Simulation summary

Calculations on the point defect $\mathrm{S_{N}}$ (site 2 of 4) in alpha-Si$_3$N$_4$ (1 out of 16) with DFT (PBE) (remark: doubtful: the moment doesn't fit the electron count, so bands are partly filled on this k-mesh) yield a M$_{tot}$ per cell of 0.889 μB and a largest atomic spin magnetic moment of 0.043 μB. With r2SCAN meta-GGA, we obtain for the point defect $\mathrm{Ga_{Ge}}$ in Ge$_3$N$_4$ (I$\bar{4}$3d) (1 out of 12) a M$_{tot}$ per cell of 1 μB and a largest atomic spin magnetic moment of 0.074 μB. Calculations on the point defect $\mathrm{V_{N}}^{0}$ (site 3 of 6) in InAl$_2$N$_3$ (P3m1) (48-atom supercell) with HSE06 hybrid DFT (remark: doubtful) yield a M$_{tot}$ per cell of 0.500 μB and a largest atomic spin magnetic moment of 0.061 μB. Calculations on the point defect $\mathrm{V_{Al}}^{0}$ (site 1 of 5) in InAl$_5$P$_6$ (P3m1) (48-atom supercell) with HSE06 hybrid DFT (remark: doubtful) yield a M$_{tot}$ per cell of 0.500 μB and a largest atomic spin magnetic moment of 0.082 μB. With PBE+U, we obtain for the point defect $\mathrm{Ga_{Zn}}$ (site 1 of 2) in α-Zn$_3$V$_2$O$_8$ (1 out of 6) a M$_{tot}$ per cell of 1 μB and a largest atomic spin magnetic moment of 0.445 μB. With r2SCAN meta-GGA, we obtain for the point defect $\mathrm{W_{Ta}}$ in Al$_2$TaNbO$_8$ (Pnc2) (1 out of 4) a M$_{tot}$ per cell of 1 μB. Calculations on the point defect $\mathrm{Cl_{Se}}$ in ordered MnS$_{0.5}$Se$_{0.5}$ (R$\bar{3}$m) (1 out of 7) with DFT (PBEsol) (remark: doubtful) yield a M$_{tot}$ per cell of 0.000 μB and a largest atomic spin magnetic moment of 3.900 μB. With r2SCAN meta-GGA, we obtain for the point defect $\mathrm{C_{N}}$ (site 1 of 5) in YSc$_2$In$_2$N$_5$ (Imm2) (1 out of 15) a M$_{tot}$ per cell of 1 μB and a largest atomic spin magnetic moment of 0.479 μB. Calculations on H substituting for O in ZrO2 (P42/nmc) (1 in 16) with r2SCAN meta-GGA yield a M$_{tot}$ per cell of 1 μB and a largest atomic spin magnetic moment of 0.221 μB. With DFT (PBE), we obtain for the point defect $\mathrm{Mo_{Se}}^{0}$ (4-fold site) in cubic Mo$_4$GaSe$_8$ (26-atom supercell) a M$_{tot}$ per cell of 0.000 μB and a largest atomic spin magnetic moment of 0.000 μB. Calculations on the point defect $\mathrm{N_{O}}$ (next to 1 I) in Rb$_2$O$_6$IBr (R3m) (16.7% N substitution) with PBEsol+D3(BJ) yield a M$_{tot}$ per cell of 1 μB and a largest atomic spin magnetic moment of 0.545 μB. With DFT-LDA, we obtain for Ti substituting for Bi in a sheet of BiSbSeTe2 (1 in 4) (remark: doubtful: the moment doesn't fit the electron count, so bands are partly filled on this k-mesh) a M$_{tot}$ per cell of 0.778 μB and a largest atomic spin magnetic moment of 0.490 μB. Calculations on the point defect $\mathrm{V_{Cd}}^{0}$ in Be$_3$CdS$_2$Te$_2$ (R3m) (32-atom supercell) with DFT (PBE) (remark: doubtful) yield a M$_{tot}$ per cell of 0.193 μB and a largest atomic spin magnetic moment of 0.029 μB. With r2SCAN meta-GGA, we obtain for the point defect $\mathrm{Ga_{Ti}}$ in TiO$_2$-II (Pbcn) (12.5% Ga substitution) a M$_{tot}$ per cell of 1 μB and a largest atomic spin magnetic moment of 0.217 μB. Calculations on the point defect $\mathrm{V_{Br}}^{0}$ in K$_3$Cl$_2$Br (P$\bar{3}$m1) (36-atom supercell) with DFT (PBE) yield a M$_{tot}$ per cell of 0.996 μB and a largest atomic spin magnetic moment of 0.009 μB. With DFT-LDA, we obtain for the point defect $\mathrm{V_{F}}^{0}$ in NaAuF$_4$ (I4/mcm) (24-atom supercell) (remark: doubtful) a M$_{tot}$ per cell of 0.999 μB. Calculations on the point defect $\mathrm{V_{Si}}^{0}$ (site 1 of 4) in SnGeSi$_4$N$_8$ (Pm) (28-atom supercell) with DFT (PBE) yield a M$_{tot}$ per cell of 4 μB and a largest atomic spin magnetic moment of 0.666 μB. With r2SCAN meta-GGA, we obtain for the point defect $\mathrm{Zn_{In}}$ (site 3 of 3) in In$_3$GaAl$_2$N$_6$ (P3m1) (1 out of 9) (remark: doubtful) a M$_{tot}$ per cell of 0.200 μB and a largest atomic spin magnetic moment of 0.042 μB. Calculations on a neutral F vacancy (next to 1 Zn) in Rb2CaZnF6 (P4/mmm) (30-atom cell) with DFT (PBEsol) yield a M$_{tot}$ per cell of 1 μB and a largest atomic spin magnetic moment of 0.274 μB. With DFT (PBEsol), we obtain for the point defect $\mathrm{Sn_{In}}$ (site 1 of 2) in In$_2$GaAlS$_6$ (R3) (1 out of 6) (remark: doubtful) a M$_{tot}$ per cell of 0.249 μB and a largest atomic spin magnetic moment of 0.045 μB. With rVV10, we obtain for the point defect $\mathrm{Cl_{Te}}$ (site 5 of 7) in WMo$_3$SeTe$_7$ (P3m1) (1 out of 28) (remark: doubtful) a M$_{tot}$ per cell of 0.109 μB and a largest atomic spin magnetic moment of 0.016 μB. Calculations on the point defect $\mathrm{In_{Si}}$ in ordered Sn$_{0.5}$Si$_{0.5}$O$_2$ (C222$_1$) (1 out of 4) with DFT (PBE) yield a M$_{tot}$ per cell of 1 μB and a largest atomic spin magnetic moment of 0.183 μB. Calculations on the point defect $\mathrm{Cr_{Mn}}$ (site 2 of 2) in MnZnSe$_2$ (R3m) (25% Cr substitution) with PBEsol+U yield a M$_{tot}$ per cell of 19 μB and a largest atomic spin magnetic moment of 4.564 μB. With HSEsol, we obtain for the point defect $\mathrm{Ca_{Ba}}$ in Ba$_2$ZrRuO$_6$ (P4/mmm) (1 out of 8) a M$_{tot}$ per cell of 8.197 μB and a largest atomic spin magnetic moment of 1.171 μB.